transition-state theory on HSE06-D3(BJ)//r2SCAN+rVV10 with a ωB97M-V cluster correction predicts that the reaction O-InMe(dmp)* + NH3 → O-In(NH2)(dmp)* + CH4 (co-reactant's ligand exchange; following O-H* + InMe2(dmp) → O-InMe(dmp)* + CH4; the grafted In is bonded to one O of the surface; dmp = 3-dimethylaminopropyl) on low-cristobalite SiO2(101) carrying 4.9 single (Q³) SiOH groups per 100 Å² (A_cell = 1.63 nm²) (remark: r2SCAN+rVV10 missed its lab check on barriers; a higher saddle may lie on the way) has a log10 reaction rate (s⁻¹ per free site, from the gas, 1 Torr, 100 °C) of -8.0, a log10 reaction rate (s⁻¹ per free site, from the gas, 1 Torr, 200 °C) of -5.9, a log10 reaction rate (s⁻¹ per free site, from the gas, 1 Torr, 300 °C) of -4.5, a log10 reaction rate (s⁻¹ per free site, from the gas, 1 Torr, 400 °C) of -3.5, a log_10 k(100 °C) for barrier crossing by the adsorbed reactant (k in s⁻¹) of -5.4 and a log_10 k(200 °C) for barrier crossing by the adsorbed reactant (k in s⁻¹) of -1.7.